Simulation summary

According to GGA-PBEsol, InGa$_{5}$P$_{6}$ (010) in Cm (t$_{film}$ = 11.7 Å) has a surface energy of 0.8 J/m². At the r²SCAN level, the (010) surface of Sc3Al2N5 in Immm (6.6 Å film) (remark: doubtful: it includes the strain energy of another functional's geometry) shows a surface energy of 1.2 J/m². According to MACE-MPA-0 (machine-learned potential), the (110) surface of NaLiO4 in P2/m (10.2 Å film) has a surface energy of 0.2 J/m². At the GGA-PBE level, the (001) surface of Ni3Sn2Sb2 in C2/m (10.4 Å film) shows a surface energy of 0.7 J/m². According to GGA-PBE, Ru$_{2}$NiCu (11$\bar{2}$0) in R$\bar{3}$m (t$_{film}$ = 6.5 Å) has a surface energy of 2.5 J/m². At the GGA-PBE level, Mn$_{3}$Ge (0001) in P6$_{3}$/mmc (t$_{film}$ = 6.3 Å) shows a surface energy of 1.8 J/m². According to GGA-PBE, Pt$_{2}$Si$_{3}$ (0001) in P6$_{3}$/mmc (t$_{film}$ = 6.0 Å) (remark: doubtful: it includes the strain energy of another functional's geometry) has a surface energy of 1.2 J/m². According to PET-MAD-S 1.6 (machine-learned potential), the (11$\bar{2}$0) surface of magnesium germanium nitride (MgGeN$_{2}$) in P3m1 (t$_{film}$ = 8.0 Å) has a surface energy of 1.3 J/m². When Co (Fm-3m) is measured, the mean surface energy is 2.282 J/m² (high temperature, near melting point). At the GGA-PBE level, fcc cobalt metal (111) (t$_{film}$ = 12.2 Å) shows a surface energy of 2.1 J/m². At the r²SCAN level, BaCd$_{2}$P$_{2}$ (11$\bar{2}$0) in P$\bar{3}$m1 (t$_{film}$ = 8.9 Å) shows a surface energy of 0.7 J/m². According to MACE-MPA-0 (machine-learned potential), BaLa$_{2}$Cl$_{8}$ (100) in C2/m (t$_{film}$ = 8.4 Å) has a surface energy of 0.2 J/m². At the GGA-PBE level, the (001) surface of rhodium monogermanide (RhGe) in Pnma (t$_{film}$ = 6.5 Å) (remark: doubtful: it includes the strain energy of another functional's geometry) shows a surface energy of 1.5 J/m². At the GGA-PBEsol level, L11 NiCu (11$\bar{2}$0) in R$\bar{3}$m (t$_{film}$ = 7.4 Å) shows a surface energy of 2.4 J/m². At the PET-OMat-S (machine-learned potential) level, SnPb$_{3}$Se$_{2}$Te$_{2}$ (100) in C2/m (t$_{film}$ = 21.6 Å) shows a surface energy of 0.3 J/m². According to revTPSS, the (001) surface of potassium fluoride (KF) in Fm$\bar{3}$m (t$_{film}$ = 21.2 Å) (remark: doubtful: it includes the strain energy of another functional's geometry) has a surface energy of 0.1 J/m². At the PET-OMat-S (machine-learned potential) level, the (010) surface of TaNbW2Si8 in Cmm2 (12.0 Å film) shows a surface energy of 2.0 J/m². At the PET-MAD-S 1.6 (machine-learned potential) level, L1₁-ordered PtCu (10$\bar{1}$0) (t$_{film}$ = 6.3 Å) shows a surface energy of 2.1 J/m². According to GGA-PBEsol, TiNbC$_{2}$ (11$\bar{2}$0) in R$\bar{3}$m (t$_{film}$ = 7.7 Å) has a surface energy of 3.7 J/m². At the GGA-PBEsol level, ordered W$_{0.6}$Mo$_{0.4}$ (010) in Fmmm (t$_{film}$ = 8.9 Å) shows a surface energy of 3.4 J/m². At the PET-OMat-S (machine-learned potential) level, AgCu$_{2}$Sn (100) in Ama2 (t$_{film}$ = 4.4 Å) shows a surface energy of 0.8 J/m². At the GGA-PBE level, Ni$_{3}$Al$_{4}$ (001) in C2/m (t$_{film}$ = 13.6 Å) (remark: doubtful: it includes the strain energy of another functional's geometry) shows a surface energy of 1.4 J/m². At the GGA-PBE level, the (11-20) surface of hcp Ir in P63/mmc (5.5 Å film) shows a surface energy of 2.9 J/m². At the revPBE level, B31 nickel monosilicide (001) (t$_{film}$ = 5.5 Å) (remark: doubtful: it includes the strain energy of another functional's geometry) shows a surface energy of 2.0 J/m². According to GGA-PBEsol, Mo$_{3}$InTe$_{3}$ (0001) in P6$_{3}$/m (t$_{film}$ = 6.8 Å) has a surface energy of 0.9 J/m².